formula & symmetry & case & functional & remark & result \\
\hline
perovskite CaTiO3 with 6 Y for Ca and 6 Al for Ti in 8 formula units & - & one quasi-random cell, stress-free & HSE06 on r2SCAN+rVV10 geometries & not checked against measurements; the perovskite cell's tilts and polarity may come from its cation order & energy relative to 0.25 perovskite CaTiO3 + 0.75 perovskite YAlO3 60.2 meV per formula unit \\
CH3-precovered (5.6 nm⁻²), Al-terminated RuAl(100) with adsorbed RuCl & - & surface cell area 1.07 nm² & optB88-vdW//rev-vdW-DF2 & the same calculation in rev-vdW-DF2 missed its lab check on clean surfaces & formation energy (against Ru(s), HCl(g) and H2(g)) -0.08 eV; change in adsorption energy from the clean surface (positive if weaker) 0.59 eV \\
Au & Fm-3m, #225 & Zr(Au) & DFT-r2SCAN & - & relaxation volume (216-site supercell) 3.8 Å³; distance from the defect atom to the nearest Au atom 2.91 Å; Bader charge of the Zr defect atom 1.91 e \\
gaseous Ru(Me-amd)2 & - & Me-amd: N,N'-dimethylacetamidinato & ωB97M-V//PBE0-D3(BJ) & - & ground-state spin multiplicity 3 \\
α-SnO & - & Cr(Sn) & DFT-HSE06 & - & distance from the Cr atom to its nearest neighbour, O (charge 0) 1.99 Å; displacement of the Cr atom from the lattice site (charge 0) 0.73 Å \\
Si(111) with one Si-H bond per outermost atom, of which 0.9 per nm² are converted to Si-F & - & recoil ejection of SiF from the surface, individual trajectory after a 8.119 eV surface-normal kick toward the vacuum on SiF as a whole, linked to the slab by 3 Si–Si bonds, its Si located 1.63 Å below the uppermost atom, 1.15 nm² cell at 0 K & r2SCAN molecular dynamics & - & force pulling the SiF back (at 10.3 fs) 3.87 eV/Å; force pulling the SiF back (at 19.3 fs) 4.91 eV/Å; force pulling the SiF back (at 32.8 fs) 2.55 eV/Å; force pulling the SiF back (at 49.3 fs) 1.14 eV/Å; force pulling the SiF back (at 68.8 fs) 1.17 eV/Å; force pulling the SiF back (at 92.8 fs) 0.57 eV/Å \\
gas-phase dissociation InH(NEt2) → InH + NEt2 & - & - & ωB97M-V//ωB97X-D3(BJ) & not checked against measurements & bond dissociation energy at 0 K 1.03 eV \\
bare (110)-oriented molybdenum surface & - & surface Mo atom (bonded to 10 Mo, and to F of the adsorbate; level with the adsorbate-free surface's top heavy atom; one of 6 alike) beside reacted XeF2 (split into Xe (on Mo) and 2 × F (on Mo)), adsorbate coverage of 0.89 per nm² & r2SCAN on r2SCAN+rVV10 geometries & other products may be lower & Bader charge of Mo (ground state) 0.13 e; Bader charge of Mo (with the core hole, counting its charge) -0.28 e \\
a-SiO2 with a surface OH coverage of 4.1 per nm² & - & reaction OH* + Hacac → acac* + H2O (Hacac = acetylacetone (enol)), in-plane cell area 1.45 nm², pressure of the gas 10 Pa & transition-state theory on rev-vdW-DF2//r2SCAN+rVV10 & this method missed its lab check on sticking probabilities; a higher saddle may lie on the way; one patch of a glass that a learned potential made; the slab has a lower form & Arrhenius activation energy of the reaction from the adsorbed state (250 °C) 1.35 eV; log10 of the rate constant of the reaction from the adsorbed state in s⁻¹ (250 °C) -1.2; log10 of the reverse rate constant in s⁻¹ (250 °C) 10.5; log10 of the reaction probability per collision (250 °C) -9.9 \\
dissociation of adsorbed cyclo[CH(SiCl3)CHCHCHCH] into cyclo[CH(SiCl2)CHCHCHCH]* and Cl* on Ni/Si-terminated NiSi(111) & - & - & harmonic transition-state theory on RPBE//rev-vdW-DF2 & - & log10 of the forward rate constant in s⁻¹ (200 °C) -0.5; log10 of the forward rate constant in s⁻¹ (300 °C) 1.9; log10 of the forward rate constant in s⁻¹ (400 °C) 3.5; log10 of the backward rate constant in s⁻¹ (300 °C, per site at unit coverages) -4.0; log10 of the reaction probability per collision from the gas (300 °C) -13.3 \\
gaseous C4F10 & - & name: decafluorobutane & binary-encounter-Bethe (BEB) theory on Hartree-Fock orbitals with an ωB97M-V threshold & not checked against measurements; its ionization threshold is unsure & electron-impact ionization rate coefficient (Maxwellian electrons, kT = 2 eV) 1.5e-17 m³/s; electron-impact ionization rate coefficient (Maxwellian electrons, kT = 3 eV) 2.7e-16 m³/s; electron-impact ionization rate coefficient (Maxwellian electrons, kT = 5 eV) 3.9e-15 m³/s; electron-impact ionization rate coefficient (Maxwellian electrons, kT = 10 eV) 4.1e-14 m³/s \\
short-circuited TiN(110)/wurtzite AlN(0001)/TiN(110) capacitor & - & 8 cation layers thick, rock-salt TiN strained to match the film, abrupt interfaces, single domain & r2SCAN+rVV10 & not checked against measurements & lower principal strain of the electrode to fit the film (positive if tensile) 3.9 %; higher principal strain of the electrode to fit the film (positive if tensile) 6.0 % \\
gaseous Si(iBu)Cl2 & - & name: dichloro(isobutyl)silicon & PBE0-D3(BJ)//ωB97X-D3(BJ) & this method's mean absolute error is over its lab check's limit & adiabatic electron affinity 2.07 eV \\
metathesis reaction NbI5 + Al(CH3)3 → Nb(CH3)I4 + Al(CH3)2I in the gas phase & - & - & PBE0-D3(BJ)//ωB97X-D3(BJ) & not checked against measurements & reaction enthalpy at 298 K -32.1 kJ/mol \\
amorphous In2O3 & - & O atom (bonded to 4 In at 2.07 to 2.36 Å), defect-free, quenched sample 2 & DFT-r2SCAN & such values missed their lab check; a learned potential made the glass & quadrupole coupling C_Q of ¹⁷O 2.88 MHz; field-gradient asymmetry η 0.81 \\
metathesis reaction Ga(C2H5)3 + Al(CH3)3 → Ga(C2H5)2(CH3) + Al(C2H5)(CH3)2 in the gas phase & - & - & collision-limit rate theory on ωB97M-V//ωB97X-D3(BJ) & not checked against measurements; no saddle was found, and the real rate may be far lower & log10 of an upper bound on the rate constant in cm³ molecule⁻¹ s⁻¹ (100 °C, high-pressure limit) -9.5; log10 of an upper bound on the rate constant in cm³ molecule⁻¹ s⁻¹ (200 °C, high-pressure limit) -9.5; log10 of an upper bound on the rate constant in cm³ molecule⁻¹ s⁻¹ (300 °C, high-pressure limit) -9.4; log10 of an upper bound on the rate constant in cm³ molecule⁻¹ s⁻¹ (400 °C, high-pressure limit) -9.4 \\
(100)-(2×1) Si0.5Ge0.5 with a single H on each dimer atom, after trading 1.6 H per nm² for I & - & reaction H(surface) + 1/2 I2(g) → I(surface) + 1/2 H2(g), 1.23 nm² surface cell & rev-vdW-DF2//r2SCAN+rVV10 & r2SCAN+rVV10 missed its lab check on metals; one random arrangement of the alloy & mean reaction energy (from zero up to this coverage) -1.03 eV \\
tetragonal SrTiO3(001) (clean, SrO-terminated) & - & etch step *OH + *OH → *O + H2O(g) (H2O forming from OH and a neighbouring OH; once the site has reacted with 2 HBr), 1.21 nm² surface cell & rev-vdW-DF2//r2SCAN+rVV10 & not checked against measurements; a higher saddle may lie on the way; the initial surface may have a lower form; the product is barely a minimum; the saddle covers only a later part of the step; the saddle covers only part of the step & reverse barrier (from the adsorbed products) 0.01 eV \\
ZnInGaO4 (zinc indium gallium oxide) & R3m, #160 & Re(Ga) & DFT-HSE06 & a further charge may be stable & highest stable charge 4 e; lowest stable charge 0.00 e \\
gas-phase dissociative electron attachment e⁻ + GeCpMe3 → GeMe3 + Cp⁻ & - & - & r2SCAN-D4//ωB97X-D3(BJ) & not checked against measurements & thermochemical threshold energy at 0 K 0.88 eV \\
tetragonal HfO2 in P42/nmc with Al at 12.5% and Si at 6.25% of the cation sites and O vacancies at 3.12% of the O sites for charge neutrality & - & zero external stress, random alloy modelled by one Hf26Al4Si2O62 SQS & DFT-HSE06 & not checked against measurements; the tetragonal cell is distorted, and is tetragonal only on average & mean optical permittivity 4.12 \\
gas-phase electron-impact dissociative ionization AlCl3 + e⁻ → Cl⁺ + AlCl2 + 2e⁻ & - & - & B2GP-PLYP-D3(BJ)//ωB97X-D3(BJ) & not checked against measurements & thermochemical threshold energy at 0 K 17.77 eV \\
F on O's site in a stack of amorphous HfO2 between Ti3AlC(001) electrodes & - & 1.8 Å from the electrode's outer plane at interface 1, at a site bonded to 1 Al + 2 Hf, 7.2×10¹³ per cm² & DFT-HSE06 & one site in one model; includes a wider rearrangement of the stack; run without spin; not checked against measurements & formation energy at the electrode's Fermi level (against F2 molecules and O2 molecules) 0.68 eV \\
In-Ga-Zn oxide (amorphous, 3:1:2 metal atomic ratio) & - & In atom (bonded to 5 O; 2.80 Å from the defect) at interstitial H (charge -1; as a hydroxyl; nearest metals Ga at 2.5 Å, In at 2.8 Å, Zn at 2.8 Å, Zn at 3.2 Å and Ga at 3.3 Å) & HSE06 on r2SCAN geometries & such values missed their lab check, which had only other elements; a learned potential made the glass; it may ionize in a larger cell; metals trap two of the electrons, and in HSE06 such forms are almost never as stable as charge +1 & quadrupole coupling C_Q of ¹¹⁵In -269 MHz \\